Computed values

Calculations on a surface O atom (bonded to H and 2 Sn; level with the adsorbate-free surface's top heavy atom) beside reacted hexafluoroacetylacetone (enol) (split into C5HF6O2 (on Sn) and H (on O)) on bare (110)-oriented surface of rutile-structured SnO2 (θ = 0.78 nm⁻²) with r²SCAN on r²SCAN+rVV10 geometries (remark: other products may be lower) yield a Bader charge of O (ground state) of -1.27 e and a Bader charge of O (with the core hole, counting its charge) of -0.84 e.
With LDA + Kubo-Greenwood on PBEsol geometries, we obtain for randomly placed Hf atoms on Al sites in CuAl2 in I4/mcm (11.9 per 100 lattice sites, or 18% of the Al sites, atoms at rest, averaged over directions) a residual resistivity of 97.1 μΩ cm and a residual resistivity per defect concentration of 8.2 μΩ cm per % of sites.
With r²SCAN+rVV10//rev-vdW-DF2, we obtain for CH2CH2OH adsorbed on the Ir(111) surface precovered with 7.8 × 10^14 CO/cm² (slab area 1.03 × 10⁻¹⁴ cm² per cell) (remark: the same calculation in rev-vdW-DF2 missed its lab check on clean surfaces; the layer rearranges into a higher form than its reference, and a lower one may exist) a formation energy (against CH4(g), H2O(g) and H2(g)) of 1.76 eV and a change in adsorption energy from the clean surface (positive if weaker) of 0.65 eV.
With DFT (r2SCAN), we obtain for substitutional C on the O site near the amorphous Al2O3/bixbyite In2O3(001) interface (6.2 Å past interface 1 into the bixbyite In2O3) (remark: one site in one model; includes a wider rearrangement of the stack; an unsure charge correction; its depth differs with its charge; the same calculation in HSE06 missed its lab check) a transition level above valence band of bixbyite In2O3 (+6/+2) of 1.55 eV.
Calculations on SiH2I2 adsorbed on Si/Ti-terminated Ti5Si3(0001) with detailed balance with unit sticking on RPBE//rev-vdW-DF2 (remark: the same calculation in rev-vdW-DF2 missed its lab check on binding energies; the program warned about an electronic state; an adsorbate has partly split; some starts fell apart, so it may be short-lived) yield a log10 of the desorption rate constant in s⁻¹ (200 °C) of -2.0, a log10 of the desorption rate constant in s⁻¹ (300 °C) of 1.2 and a log10 of the desorption rate constant in s⁻¹ (400 °C) of 3.5.
With ωB97M-V/SMD//B3LYP-D4, we obtain for the first transition state in the aqueous oxidation of the Si-C bond of Si(OH)2F-CH2SiH3 (a cluster model of SiC or SiCO) by HO2⁻ (3 further explicit waters, etchant at 1 mol/L, multistep oxidation; at this point: Si-O forms) a Si-C Wiberg bond order (bond to the leaving group) of 0.75, an intrinsic atomic orbital charge on the central Si of 1.85 e, an intrinsic atomic orbital charge on the leaving C of -1.13 e and a Si-O Wiberg bond order (forming bond) of 0.19.
With PBE0-D3(BJ)/SMD//B3LYP-D4, we obtain for Si-Ge bond breaking by F⁻(aq) in SiGe modeled as a Si(GeH3)(SiH3)(OH)-GeH3 cluster (3 extra explicit H2O, [etchant] = 1 M, associative pathway) (remark: this method missed its lab check; no saddle was found, so a constrained structure stands in for it) a Gibbs energy of the second transition state relative to the separated reactants (Si-Ge breaks, 25 °C) of 50.1 kJ/mol.
Calculations on the aqueous cleavage of the Si-N bond of Si(NHSiH3)F2-NHSiH3 (a cluster model of silicon nitride) by H2PO4⁻ (3 further explicit waters, etchant at 1 mol/L, associative path) with ωB97M-V/SMD//B3LYP-D4 (remark: this method missed its lab check; ωB97M-V's Si-N barriers are far below those from measured etch rates) yield a gas-phase electronic part of the Gibbs energy barrier at 25 °C of -145.7 kJ/mol, a continuum solvation part of the Gibbs energy barrier at 25 °C of 118.9 kJ/mol, a zero-point part of the Gibbs energy barrier at 25 °C of 8.7 kJ/mol, a thermal enthalpy part of the Gibbs energy barrier at 25 °C of -1.2 kJ/mol and an entropic (-TΔS) part of the Gibbs energy barrier at 25 °C of 57.4 kJ/mol.
Calculations on the recoil ejection of Cl from the surface of Mo(110), with half a layer of O in threefold hollows (2×1), then modified (added Cl: 3.6 per nm²) (outermost Cl atom with 3 Cl-Mo bonds to the surface, recoil along the outward surface normal, 1.12 nm² cell, 0 K) with DFT (r2SCAN) (remark: this method missed its lab check on differences between elements' cohesive energies) yield a frozen-atom removal energy (to take neutral Cl far away with every atom frozen) of 4.07 eV.
With ωB97M-V//r²SCAN+rVV10, we obtain for H2O2 adsorbed on α-cristobalite SiO2(101) with 4.9 F per nm² (coverage 0.61 per nm², intact) (remark: not checked against measurements) an adsorption energy (negative if bound) of -0.39 eV.
With PBEsol on HSE06 geometries, we obtain for a magnesium substitutional on titanium paired with a vacancy on the oxygen sublattice in rutile TiO2 in #136 (charge +1, spin 1/2, about C1 symmetry, nucleus: O with 3 Ti at 1.93 to 2.14 Å, 2.58 Å from the atom with the most spin) (remark: this charge is never the stable one) an isotropic ¹⁷O hyperfine coupling a of -6.98 MHz, an axial ¹⁷O hyperfine coupling b (A∥ = a + 2b) of -11.5 MHz, a quadrupole coupling eQVzz/h of ¹⁷O of -1.38 MHz and a net spin on the atom (in its Voronoi cell) of 0.073 electrons.
With DFT (r2SCAN), we obtain for interstitial O in a stack of amorphous HfO2 and amorphous SiO2 between TiN(001) electrodes with 1.7 more O per nm² (10.9 Å from the electrode's outer plane at interface 2 (with the amorphous SiO2) and 0.1 Å from the boundary between the oxides, in the amorphous HfO2, 8.6×10¹³ per cm²) (remark: one site in one model; the defect moves or rebonds away from this site; includes a wider rearrangement of the stack; a lone defect's would differ; only one void was searched; not checked against measurements) a formation energy at the electrode's Fermi level (against O2 molecules) of -4.11 eV.
With rev-vdW-DF2, we obtain for the band of the bend of CH bonded to two C (mixed with the bend of CH bonded to two C and Hf; the 7th highest in wavenumber of 7 such; one mode per cell) at the reacting site after the step O-H* + Hf(MeCp)2Me(OMe) → O-Hf(MeCp)2(OMe)* + CH4 on hydroxyl-terminated α-Al2O3(0001) (15.3 μ-OH/nm²) (computational cell 1.4 nm² in area) (remark: such values missed their lab check in r2SCAN+rVV10; the product may have lower forms) a harmonic wavenumber of 736 cm-1.
Calculations on a parallel bilayer of GaSe-type AlS on HfS2 in AbC BccB stacking (sites lettered from the bottom, anions in capitals, strained to a common lattice) with r²SCAN+rVV10 (remark: not checked against measurements) yield an energy relative to AbC AbbA stacking of 9.31 meV per unit cell, an interlayer spacing between the facing atomic planes of 3.215 Å, an electrostatic potential step (vacuum above minus below) of 28.6 mV, an interlayer shear mode of rigid layers of 14.7 cm-1, an interlayer breathing mode of rigid layers of 35.3 cm-1 and an electron transfer from the lower layer to the upper of -0.82 ×10¹² cm⁻².
Calculations on V_Ga near the Al2O3/In0.5Ga0.5As(001) interface with As termination (at 5.4 Å into In0.5Ga0.5As off interface 1, the As-terminated In0.5Ga0.5As (001) upper face bordering Al2O3, with bonds to 4 As) with TASK (remark: one site in one model; not converged with the cell's size; the same calculation in HSE06 missed its lab check) yield an effective correlation energy U (charge -2) of 0.17 eV.
With DFT (r2SCAN), we obtain for strontium-doped Zn0.67Mg0.33O, hexagonal BN-like polymorph with planarity enforced, 4.17% cation-site doping (zero stress, one Zn30Mg16Sr2O48 special quasirandom structure (SQS)) (remark: not checked against measurements) a lattice constant a of 3.476 Å and a lattice constant c of 4.404 Å.
With RPBE//rev-vdW-DF2, we obtain for SiF3 adsorbate on the Si-terminated (021) surface of ZrSi2 (axis setting c < a < b) (remark: the same calculation in rev-vdW-DF2 missed its lab check) a formation energy (against HF(g), SiH4(g) and H2(g)) of -3.81 eV.
With DFT-PBEsol, we obtain for diffusion of the pair of substitutional Co and a vacancy on Si sites along the (131) twin boundary in C54 TiSi2 (taking a as the shortest and c as the longest cell axis) (remark: not checked against measurements) a segregation energy from the same defect in bulk TiSi2 (negative if bound) of -2.21 eV.
With DD-RSH-CAM, we obtain for a bismuth substitutional on cadmium in wurtzite CdS in #186 (remark: spin-orbit coupling matters here, and is left out) a transition level above valence band (+1/0) of 2.69 eV and a transition level below conduction band (+1/0) of 0.12 eV.
Calculations on N on O's site near the interface of amorphous SiO2 on amorphous InGaZnO4 (2.5 Å into the amorphous InGaZnO4 from interface 1, at a site bonded to 1 Ga + 1 In + 1 Zn) with HISS (remark: one site in one model; a metastable level in HSE06; the glass itself may hold the carrier; includes a wider rearrangement of the stack; not converged with the cell's size; the same calculation in HSE06 missed its lab check) yield a transition level above valence band of amorphous InGaZnO4 (+2/+1) of 3.07 eV.
With PW6B95-D3(BJ) on a saddle from the learned potential OrbMol-v2, we obtain for the gas-phase reaction CoCp(CO) + Si(OH)3(Si(OH)3) → Co(Si(OH)3)2Cp(CO) (second reactant: a molecular model of an oxygen vacancy, which is an Si-Si bond; surface modeled: silica) (remark: not checked against measurements; DFT didn't confirm this saddle) a transition-state electronic energy relative to the separated reactants (triplet path, step 2 of 2) of -23.5 kJ/mol.
With PBEsol on HSE06 geometries, we obtain for an iron substitutional on gallium paired with a germanium substitutional on gallium in monoclinic Ga2O3 (charge +1, spin 5/2, on the Ga site with 4 O at a mean 1.84 Å and the Ga site with 6 O at a mean 2.00 Å, about C1 symmetry, nucleus: Ge with 4 O at 1.75 to 1.77 Å, part of the defect, 3.51 Å from the atom with the most spin) (remark: the sign means little, as η is near 1) a quadrupole coupling eQVzz/h of ⁷³Ge of 18.9 MHz.
Calculations on monoclinic (P21/c) Hf0.5Zr0.5O2 with Sc on 9.38% of the cation sites and V on 9.38% of the cation sites (stress-free, one quasi-random Hf13Zr13Sc3V3O64 cell) with HSE06 on r²SCAN+rVV10 geometries (remark: not checked against measurements) yield an energy relative to the polar Pca21 phase of -51.6 meV per formula unit.
With PBEsol on rescaled r²SCAN geometries, we obtain for a free-standing (112) nanofilm (thickness 0.81 nm) of tetragonal Pt2Si in #139 (4-layer slab) a density of states at the Fermi level of 0.366 states/(eV atom).
With HSE06-D3//r²SCAN+rVV10, we obtain for clean beta-phase Si3N4(10-10) substrate after BCl3 adsorption (molecularly adsorbed at 0.76 per nm²) (remark: not checked against measurements; at best metastable, as a reacted form is lower in r2SCAN+rVV10; a bond of the surface opens) an adsorption energy (negative if bound) of -1.32 eV.
With r²SCAN ΔSCF, we obtain for an O atom (neighbours In at 2.10 Å (which has 5 O), In at 2.13 Å (6 O), Zn at 2.14 Å (5 O), In at 2.18 Å (5 O)) in amorphous In-Zn oxide (In:Zn = 5:1) (defect-free, quenched sample 7) (remark: not checked against measurements; a learned potential made the glass) a core-level O 1s binding-energy shift (relative to its element's mean in the defect-free film) of -0.44 eV.
With hybrid DFT (HSE06), we obtain for a magnesium substitutional on indium in rhombohedral ZnInGaO4 in #160 (using elemental reference phases for the atomic chemical potentials) (remark: not checked against measurements) a formation energy with Fermi level at valence band top (charge +1) of -0.14 eV.
With ωB97M-V/C-PCM//B3LYP-D4, we obtain for the H3O⁺-assisted cleavage of the Si–N bond of Si(NH2)2(OH)-NH2 (a Si3N4 model cluster) by HF in water (microsolvated by 3 additional H2O, c(preassociated etchant) = 1 mol/L, competing associative path, not the lowest path found) (remark: this method missed its lab check; ωB97M-V's Si-N barriers are far below those from measured etch rates) a Gibbs energy barrier at 25 °C (largest rise from the reactants or any minimum reached first) of 42.2 kJ/mol.
Calculations on gaseous ZrCl3(NHtBu) (name: (tert-butylamido)trichlorozirconium) with binary-encounter-Bethe (BEB) theory on G0W0 levels//ωB97X-D3(BJ) (remark: not checked against measurements) yield a total electron-impact ionization cross section at 70 eV of 28.2 Å², a total electron-impact ionization cross section at 100 eV of 27.3 Å², a total electron-impact ionization cross section at 200 eV of 21.4 Å², a total electron-impact ionization cross section at 500 eV of 12.4 Å² and a total electron-impact ionization cross section at 1000 eV of 7.46 Å².
With PW6B95-D3(BJ)//ωB97X-D3(BJ), we obtain for the gas-phase oxidative addition NbCp(CO)3 + SiH2Cl2 → Nb(SiH2Cl)CpCl(CO)3 (remark: the same calculation in ωB97M-V missed its lab check on transition metals' reaction enthalpies) a reaction enthalpy at 298 K of -108.2 kJ/mol.
With ωB97X-D3(BJ), we obtain for the gas-phase ligand-exchange reaction ScBr3 + SiCl4 → ScBr2Cl + SiBrCl3 a reaction entropy at 298 K and 1 bar of 22.9 J/(mol K) and a zero-point contribution to the reaction enthalpy of -0.5 kJ/mol.
With RPBE//rev-vdW-DF2, we obtain for the reaction SiOC(CH3)(CHC(CH3)(O))* → acac* + Si* on Rh(100) (acac: acetylacetonate) (remark: the barrier may be too low, as DFT didn't follow the whole path) an activation barrier from the adsorbed reactant of 0.65 eV.